Calculated properties

r2SCAN meta-GGA run on Cr2TaMoC4 [P2/m] finished: formation energy = -0.16 eV atom⁻¹
MACE-MPA-0 (machine-learned potential) run on Mg2Hg2SeTe3 [P3m1] finished: formation energy = -0.55 eV atom⁻¹
DFT-LDA run on triclinic C10H7N3 [P-1, triclinic] (remark: doubtful: it includes the strain energy of another functional's geometry) finished: formation energy = -0.03 eV atom⁻¹
PET-OMAD-S (machine-learned potential) run on trigonal TlGaSTe [P3m1, trigonal] (remark: doubtful: it includes the strain energy of another functional's geometry) finished: formation energy = -0.20 eV atom⁻¹
BEEF-vdW run on rhombohedral Pb2Hg3SSe4 [R3m, rhombohedral] finished: formation energy = -0.27 eV atom⁻¹
DFT-LDA run on orthorhombic Pb3GeS2Se2 [Cmmm, orthorhombic] (remark: doubtful: it includes the strain energy of another functional's geometry) finished: formation energy = -0.45 eV atom⁻¹
r2SCAN meta-GGA run on orthorhombic YAu4In [Cmmm, orthorhombic] finished: formation energy = -0.46 eV atom⁻¹
PET-OMat-S (machine-learned potential) run on tetragonal PbCrS2 [P4/nmm, tetragonal] finished: formation energy = -0.43 eV atom⁻¹
DFT (PBEsol) run on tetragonal Ti2Ir3CuSi4 [P-4m2, tetragonal] finished: formation energy = -0.64 eV atom⁻¹
RPA@r2SCAN run on rhombohedral Ti2Co3Ir [R-3m, rhombohedral] finished: formation energy = -0.33 eV atom⁻¹
DFT (PBEsol) run on rhombohedral KZnN3O6 [R3, rhombohedral] finished: formation energy = -0.75 eV atom⁻¹
HSE06 hybrid DFT run on rhombohedral MgCdHg2Te4 [R3m, rhombohedral] finished: formation energy = -0.54 eV atom⁻¹
RPA@r2SCAN run on cubic TaPt3 [Fm-3m, cubic] finished: formation energy = -0.44 eV atom⁻¹
r2SCAN+SOC run on Zr3MoC4 [I4/mmm] finished: formation energy = -0.76 eV atom⁻¹
r2SCAN+D3(BJ) run on SPF3 [Pnma] finished: formation energy = -0.85 eV atom⁻¹
vdW-DF-cx run on monoclinic Ag2CdSiSe2Te2 [Pc, monoclinic] (remark: doubtful: it includes the strain energy of another functional's geometry) finished: formation energy = -0.13 eV atom⁻¹
OFR2 run on orthorhombic WMoIrRh [Pmmm, orthorhombic] finished: formation energy = -0.25 eV atom⁻¹
HSE06 hybrid DFT run on cubic Nb4CuTe8 [F-43m, cubic] finished: formation energy = -0.47 eV atom⁻¹
r2SCAN meta-GGA run on HfTa3Si2Ge2 [Pm] finished: formation energy = -0.37 eV atom⁻¹
HSE06 hybrid DFT run on Fe2PtPdNi4 [P4/mmm] (remark: doubtful: it includes the strain energy of another functional's geometry) finished: formation energy = -0.32 eV atom⁻¹
rev-vdW-DF2 run on Ta4MoSe10 [R3m] (remark: doubtful: it includes the strain energy of another functional's geometry) finished: formation energy = -0.78 eV atom⁻¹
DFT-LDA run on orthorhombic SrIn [Cmcm, orthorhombic] (remark: doubtful: it includes the strain energy of another functional's geometry) finished: formation energy = -0.47 eV atom⁻¹
DFT (PBEsol) run on rhombohedral Ag5CoSn2 [R3m, rhombohedral] finished: formation energy = 0.09 eV atom⁻¹
optPBE-vdW run on tetragonal BaIn6Sn2 [P4/mmm, tetragonal] finished: formation energy = -0.17 eV atom⁻¹